ordered Cd0.25Hg0.5Zn0.25S (Ama2)
functional: Stillinger-Weber (force field)
shear modulus (VRH average): 27.50 GPa
VRH Young's modulus: 72.60 GPa
highest Γ-point phonon frequency of the simulation cell: 419.4 cm⁻¹
energy relative to the I-42m ordering: 7.309 meV per atom
Poisson's ratio (Voigt–Reuss–Hill average): 0.320
isotropic aggregate VP: 4.094 km s⁻¹

NaSbTe2 (C2/c)
functional: MACE-MPA-0 (machine-learned potential)
shear modulus (VRH average): 9.37 GPa
VRH Young's modulus: 23.26 GPa
Poisson's ratio (Voigt–Reuss–Hill average): 0.242
isotropic aggregate VP: 2.384 km s⁻¹
aggregate shear-wave velocity VS: 1.391 km s⁻¹
Debye characteristic temperature from elastic data: 141.4 K

Rb2PbBr4 (C2/m)
functional: PET-OMat-S (machine-learned potential)
remark: doubtful: it relaxed to a cell whose proportions differ from the given one's by over 8%
shear modulus (VRH average): 4.67 GPa
VRH Young's modulus: 11.93 GPa
Poisson's ratio (Voigt–Reuss–Hill average): 0.278
isotropic aggregate VP: 1.923 km s⁻¹
aggregate shear-wave velocity VS: 1.066 km s⁻¹
Debye characteristic temperature from elastic data: 103.1 K

Ni (R-3m)
functional: PET-OMat-S (machine-learned potential)
shear modulus (VRH average): 83.21 GPa
VRH Young's modulus: 219.9 GPa
C11: 334.8 GPa
C12: 153.8 GPa
C13: 125.5 GPa
C33: 366.6 GPa
measured: Ni (Fm-3m): shear modulus 76 GPa (electroformed); Ni (fcc, Fm-3m): Young's modulus 199.5 GPa

LiCu2TaSeS3 (C2)
functional: MACE-MPA-0 (machine-learned potential)
shear modulus (VRH average): 13.34 GPa
VRH Young's modulus: 33.59 GPa
highest Γ-point phonon frequency of the simulation cell: 408.3 cm⁻¹
energy relative to the Cm ordering: -0.326 meV per atom
Poisson's ratio (Voigt–Reuss–Hill average): 0.259
isotropic aggregate VP: 3.135 km s⁻¹

MnWB (P4/mbm)
functional: DFT-HSE06
remark: doubtful
shear modulus (VRH average): 142.1 GPa
VRH Young's modulus: 340.1 GPa
C11: 463.2 GPa
C12: 116.0 GPa
C13: 56.77 GPa
C33: 330.6 GPa

neptunium diantimonide (P4/nmm)
functional: PET-OMat-S (machine-learned potential)
remark: not the ground state
shear modulus (VRH average): 32.32 GPa
VRH Young's modulus: 83.18 GPa
C11: 112.9 GPa
C12: 71.66 GPa
C13: 32.97 GPa
C33: 96.78 GPa

ordered Mg0.5Hg0.5PbP2 (I-4)
functional: DFT-PBEsol
shear modulus (VRH average): 23.14 GPa
VRH Young's modulus: 60.95 GPa
C11: 73.94 GPa
C12: 47.13 GPa
C13: 45.56 GPa
C33: 75.62 GPa

Pb3Sn3S4Se2 (P3m1)
functional: MACE-MPA-0 (machine-learned potential)
shear modulus (VRH average): 17.45 GPa
VRH Young's modulus: 46.69 GPa
C11: 72.73 GPa
C12: 32.87 GPa
C13: 39.53 GPa
C33: 63.71 GPa

UPt4Ag (F-43m)
functional: DFT-PBEsol
shear modulus (VRH average): 103.0 GPa
VRH Young's modulus: 268.1 GPa
C11: 327.2 GPa
C12: 173.7 GPa
C44: 125.4 GPa
Poisson's ratio (Voigt–Reuss–Hill average): 0.301

BaCaPt (P4/nmm)
functional: SOGGA
shear modulus (VRH average): 14.21 GPa
VRH Young's modulus: 37.91 GPa
C11: 57.21 GPa
C12: 22.56 GPa
C13: 32.20 GPa
C33: 54.45 GPa

Pd3Cu2 (R-3m)
functional: EAM (force field)
shear modulus (VRH average): 42.11 GPa
VRH Young's modulus: 116.5 GPa
C11: 241.5 GPa
C12: 137.8 GPa
C13: 122.0 GPa
C33: 252.6 GPa

ordered Sn0.75Si0.25O2 (C222)
functional: rigid-ion Morse (force field)
shear modulus (VRH average): 66.00 GPa
VRH Young's modulus: 177.0 GPa
Poisson's ratio (Voigt–Reuss–Hill average): 0.341
isotropic aggregate VP: 6.830 km s⁻¹
aggregate shear-wave velocity VS: 3.357 km s⁻¹
Debye characteristic temperature from elastic data: 488.8 K

Al2ZnSnN4 (Pm), in the Sc2ZnSnN4 lattice
functional: PET-OMAD-S (machine-learned potential)
shear modulus (VRH average): 72.12 GPa
VRH Young's modulus: 168.0 GPa
Poisson's ratio (Voigt–Reuss–Hill average): 0.165
isotropic aggregate VP: 6.368 km s⁻¹
aggregate shear-wave velocity VS: 4.033 km s⁻¹
Debye characteristic temperature from elastic data: 551.1 K

TiAgAl (P63/mmc)
functional: EAM (force field)
shear modulus (VRH average): 24.84 GPa
VRH Young's modulus: 68.69 GPa
C11: 143.3 GPa
C12: 84.20 GPa
C13: 59.45 GPa
C33: 185.0 GPa

Ti5MoCu2 (I4/mmm)
functional: MACE-MPA-0 (machine-learned potential)
shear modulus (VRH average): 37.16 GPa
VRH Young's modulus: 100.1 GPa
C11: 173.5 GPa
C12: 68.36 GPa
C13: 85.38 GPa
C33: 152.9 GPa

KZnP (P-6m2), in the RbZnP lattice
functional: BEEF-vdW
shear modulus (VRH average): 19.66 GPa
VRH Young's modulus: 47.69 GPa
C11: 92.69 GPa
C12: 24.31 GPa
C13: 0.94 GPa

AgMnAuAsTe4 (I-4)
functional: PET-OMat-S (machine-learned potential)
shear modulus (VRH average): 7.01 GPa
VRH Young's modulus: 19.88 GPa
C11: 50.16 GPa
C12: 35.80 GPa
C13: 35.79 GPa
C33: 49.01 GPa

SiCl3 (R-3)
functional: rev-vdW-DF2
shear modulus (VRH average): 4.51 GPa
VRH Young's modulus: 11.42 GPa
C11: 17.86 GPa
C12: 4.44 GPa
C13: 2.03 GPa

NaCuS (Cmcm)
functional: MACE-MPA-0 (machine-learned potential)
shear modulus (VRH average): 18.11 GPa
VRH Young's modulus: 47.12 GPa
highest Γ-point phonon frequency of the simulation cell: 310.3 cm⁻¹
Poisson's ratio (Voigt–Reuss–Hill average): 0.301
isotropic aggregate VP: 4.258 km s⁻¹
aggregate shear-wave velocity VS: 2.273 km s⁻¹

Nb2WMo6 (C2/m)
functional: SevenNet-l3i5 (machine-learned potential)
shear modulus (VRH average): 46.11 GPa
VRH Young's modulus: 130.3 GPa
Poisson's ratio (Voigt–Reuss–Hill average): 0.413
isotropic aggregate VP: 5.408 km s⁻¹
aggregate shear-wave velocity VS: 2.082 km s⁻¹
Debye characteristic temperature from elastic data: 276.7 K

ordered GaAs0.75P0.25 (P-43m)
functional: DFT (LDA)
shear modulus (VRH average): 46.64 GPa
VRH Young's modulus: 117.2 GPa
C11: 123.6 GPa
C12: 58.53 GPa
C44: 59.36 GPa

La2STeH2 (P-3m1)
functional: DFT-PBEsol
shear modulus (VRH average): 51.29 GPa
VRH Young's modulus: 125.7 GPa
C11: 148.4 GPa
C12: 41.37 GPa
C13: 47.10 GPa

Zn7S2Te5 (R3m)
functional: Stillinger-Weber (force field)
shear modulus (VRH average): 30.26 GPa
VRH Young's modulus: 80.44 GPa
C11: 137.0 GPa
C12: 67.32 GPa
C13: 49.52 GPa
C33: 108.4 GPa

CdGa2PbAs4 (I-42m)
functional: PET-OMat-S+D3(BJ) (machine-learned potential)
shear modulus (VRH average): 24.38 GPa
VRH Young's modulus: 63.70 GPa
C11: 73.49 GPa
C12: 46.40 GPa
C13: 43.37 GPa
C33: 80.79 GPa

Zr5B4 (R-3m)
functional: MACE-MPA-0 (machine-learned potential)
shear modulus (VRH average): 53.23 GPa
VRH Young's modulus: 139.1 GPa
C11: 194.5 GPa
C12: 89.07 GPa
C13: 83.63 GPa
C33: 178.6 GPa

Zr3CrAl3Si2 (P-62m)
functional: SevenNet-l3i5 (machine-learned potential)
shear modulus (VRH average): 50.61 GPa
VRH Young's modulus: 133.9 GPa
C11: 172.2 GPa
C12: 91.13 GPa
C13: 105.3 GPa
C33: 192.5 GPa

MgCd3Zn2Se6 (P3m1)
functional: DFT-r2SCAN
shear modulus (VRH average): 18.11 GPa
VRH Young's modulus: 48.90 GPa
C11: 77.70 GPa
C12: 42.81 GPa
C13: 37.95 GPa

Sr5Pt2Sn (I4/mcm)
functional: SevenNet-l3i5 (machine-learned potential)
shear modulus (VRH average): 12.89 GPa
VRH Young's modulus: 33.79 GPa
C11: 48.54 GPa
C12: 27.09 GPa
C13: 21.57 GPa
C33: 35.78 GPa

CuIn2BiSe2 (I-4m2)
functional: DFT-r2SCAN
shear modulus (VRH average): 17.95 GPa
VRH Young's modulus: 48.04 GPa
C11: 82.88 GPa
C12: 27.27 GPa
C13: 41.39 GPa
C33: 60.07 GPa

Li4Co7O16 (P21)
functional: DFT-PBEsol
shear modulus (VRH average): 50.77 GPa
VRH Young's modulus: 133.0 GPa
maximum spin magnetic moment on a single atom: 2.535 μB
Poisson's ratio (Voigt–Reuss–Hill average): 0.309
isotropic aggregate VP: 6.364 km s⁻¹
aggregate shear-wave velocity VS: 3.343 km s⁻¹

CaTa7O9 (P4/mmm), on the lattice of BaTa7O9
functional: MACE-MPA-0 (machine-learned potential)
shear modulus (VRH average): 69.88 GPa
VRH Young's modulus: 185.9 GPa
C11: 335.0 GPa
C12: 132.3 GPa
C13: 129.7 GPa
C33: 222.4 GPa